Computed values

TaW3S7Se (#6), neutral S monovacancy (V(S)) (site 6 of 7), 24 atoms/cell / GFN1-xTB (tight binding) / density of states within about 0.4 eV of the Fermi energy: 0.259 states/eV per atom
LaYNi4Ga2 (#187) / PBEsol / density of states within about 0.4 eV of the Fermi energy: 0.624 states/eV per atom
Si6C5Ge (#6), N-for-C substitution (N(C)) (site 3 of 5), sublattice concentration 1/10 / SG4 / density of states within about 0.4 eV of the Fermi energy: 0.123 states/eV per atom
LaPd4Al (Cmmm), neutral La interstitial, 36-atom cell / HSE06 / density of states within about 0.4 eV of the Fermi energy: 0.361 states/eV per atom
Ba5Bi2P (P-1), Se substituting for P, 1 in 4 / HSE06 / density of states within about 0.4 eV of the Fermi energy: 0.539 states/eV per atom
Y2HfN3 (#164) / MS1 / density of states within about 0.4 eV of the Fermi energy: 0.181 states/eV per atom
AgNiTe2 (#166) / LDA / density of states within about 0.4 eV of the Fermi energy: 0.571 states/eV per atom
Ru2CuO6 (#136), neutral interstitial H (H(i)), 36 atoms/cell / HSE06 (remark: doubtful: the run may have ended in a false, metastable or unconverged electronic or spin state) / density of states within about 0.4 eV of the Fermi energy: 0.385 states/eV per atom
Heusler UNi2Sn, neutral Sn monovacancy (V(Sn)), 32 atoms/cell / HSE06 / density of states within about 0.4 eV of the Fermi energy: 0.532 states/eV per atom / degree of spin polarisation around EF: 33.63 % / total spin moment per cell: 15.23 μB / largest local spin magnetic moment μ_spin: 1.876 μB
IrSn2 (#225), As-for-Sn substitution (As(Sn)), sublattice concentration 1/16 / HSE03 / density of states within about 0.4 eV of the Fermi energy: 0.364 states/eV per atom
Y8As3PS3 (R-3m), neutral H interstitial, 30-atom cell / LDA / density of states within about 0.4 eV of the Fermi energy: 0.367 states/eV per atom
IrCo2Al4 (R-3m), neutral N interstitial, 28-atom cell / r²SCAN / density of states within about 0.4 eV of the Fermi energy: 0.557 states/eV per atom
V3FeGaSe8 (#160) / PBEsol / density of states within about 0.4 eV of the Fermi energy: 0.474 states/eV per atom / degree of spin polarisation around EF: -16.21 % / largest local spin magnetic moment μ_spin: 1.068 μB
ScIrCoIn (#216), Hf-for-Sc substitution (Hf(Sc)), sublattice concentration 1/8 / PBEsol (remark: doubtful: the k-mesh, or the interpolation on it, may be too coarse) / density of states within about 0.4 eV of the Fermi energy: 0.493 states/eV per atom
MoSi2 (moly disilicide) (#62) / vdW-DF2 / density of states within about 0.4 eV of the Fermi energy: 0.130 states/eV per atom
K2NbSnO6 (#225), vanadium-for-Nb substitution, sublattice concentration 1/4 / PBEsol / density of states within about 0.4 eV of the Fermi energy: 0.447 states/eV per atom / degree of spin polarisation around EF: -28.21 % / total spin moment per cell: 3.045 μB / largest local spin magnetic moment μ_spin: 0.254 μB
Zr5RhZn4 (#123), neutral Zn monovacancy (V(Zn)) (8-fold site), 40 atoms/cell / r²SCAN / density of states within about 0.4 eV of the Fermi energy: 0.614 states/eV per atom
Ca2Pt3InGa4 (#115) / rev-vdW-DF2 / density of states within about 0.4 eV of the Fermi energy: 0.451 states/eV per atom
Ba2ZnAl2 (#12), Au-for-Zn substitution (Au(Zn)), sublattice concentration 1/7 / optB88-vdW / density of states within about 0.4 eV of the Fermi energy: 0.747 states/eV per atom
Ni2Ge (P63/mmc), Mn substituting for Ge, 25% Mn / PBEsol / density of states within about 0.4 eV of the Fermi energy: 0.688 states/eV per atom / degree of spin polarisation around EF: -0.26 % / total spin moment per cell: 4.4 μB / largest local spin magnetic moment μ_spin: 3.185 μB
1T-tantalum disulphide, Pb-for-Ta substitution (Pb(Ta)), sublattice concentration 1/18 / r²SCAN+rVV10 (remark: doubtful: the cells may differ in a second way, such as a distortion that only some of them made, so their differences needn't come from the stated change) / density of states within about 0.4 eV of the Fermi energy: 0.410 states/eV per atom
W3VS7Te (#1), Ta-for-W substitution (Ta(W)) (next to 6 S), sublattice concentration 1/6 / r²SCAN+D3(BJ) / density of states within about 0.4 eV of the Fermi energy: 0.373 states/eV per atom
RuRhAl12 (#38), neutral Rh on the Ru site (Rh(Ru)), 56 atoms/cell / r²SCAN+SOC / density of states within about 0.4 eV of the Fermi energy: 0.303 states/eV per atom
Hf8Si (I4/mmm), V substituting for Hf (next to 10 Hf and 2 Si), 1 in 24 / PBEsol / density of states within about 0.4 eV of the Fermi energy: 1.030 states/eV per atom
Ru2O5 (#15), S-for-O substitution (S(O)) (site 2 of 3), sublattice concentration 1/20 / vdW-DF2 / density of states within about 0.4 eV of the Fermi energy: 0.658 states/eV per atom
Ta2Se (#129), Ge-for-Ta substitution (Ge(Ta)) (13-fold site), sublattice concentration 1/16 / HSE12s / density of states within about 0.4 eV of the Fermi energy: 0.407 states/eV per atom
MgPtPd2 (#123), Zn-for-Pd substitution (Zn(Pd)), sublattice concentration 1/16 / r²SCAN+rVV10+SOC / density of states within about 0.4 eV of the Fermi energy: 0.713 states/eV per atom
Mn3Fe3Sn2 (#6) / r²SCAN / density of states within about 0.4 eV of the Fermi energy: 0.717 states/eV per atom / degree of spin polarisation around EF: -20.31 % / largest local spin magnetic moment μ_spin: 2.973 μB
HfV2Mo3Si3 (#38) / PBEsol / density of states within about 0.4 eV of the Fermi energy: 0.690 states/eV per atom / ΔH_mix relative to HfMoSi (P-62m) and VMoSi (P-62m): 25.74 meV per atom
Pd2Cu2Ag3 (#8) / SOGGA / density of states within about 0.4 eV of the Fermi energy: 0.300 states/eV per atom / ΔH_mix relative to Pd2Ag5 (C2/m) and Pd2Cu5 (C2/m): 53.36 meV per atom
NbCoNiAl (#216) / WC / density of states within about 0.4 eV of the Fermi energy: 0.912 states/eV per atom / degree of spin polarisation around EF: -18.00 % / largest local spin magnetic moment μ_spin: 0.500 μB
NbMoSn2S8 (#25) / r²SCAN+rVV10 / density of states within about 0.4 eV of the Fermi energy: 0.381 states/eV per atom